Simulation summary

Task: estimate the r²SCAN+D3(BJ)-ATM result for CaN4Sn2Sr (P4mm, No. 99).
Answer: static permittivity 53.8

Q: What does DFT-PBEsol give for Ge2VW3 (P4/mmm, No. 123)?
A: The volume is 14.7 Å³ per atom.

Q: What does DFT-PBEsol give for GeLi2S4Zn (I-42m, No. 121) (remark: doubtful)?
A: The mean electron mass is 0.27 electron masses.

Q: What does HSE06+D3(BJ) give for S4Se6Sn3Zr2 (P3m1, No. 156)?
A: The volume is 23.2 Å³ per atom.

Task: estimate the DFT-HSE06 result for AsPSiZn (I2_12_12_1, No. 24).
Answer: calculated smallest direct gap 1.891 eV

Task: estimate the PET-OMat-S (machine-learned potential) result for CoPdSn2 (P-3m1, No. 164).
Answer: shear modulus (Hill average) 42.21 GPa, Young's modulus (Hill average) 112.2 GPa, elastic constant C11 144.5 GPa, elastic constant C12 98.77 GPa, elastic constant C13 78.08 GPa and elastic constant C33 183.7 GPa

Task: estimate the DFT-r2SCAN result for AgBGeO4 (I-4).
Answer: mean electron mass 0.40 electron masses

Q: What does DFT (LDA) give for trirutile-type Bi2MgO6 (-0.5% biaxial strain parallel to (001))?
A: The energy relative to the unstrained cell is 0.438 meV/atom and the mean in-plane stress, positive in tension is -1.098 GPa.